Calculated properties

Task: estimate the band alignment in G0W0 (on r²SCAN's bands) result for the (100) surface of Li2PbZnO4 (I-4m2).
Answer: G0W0 ionization potential of the most stable surface 6.33 eV and EA (G0W0) 4.00 eV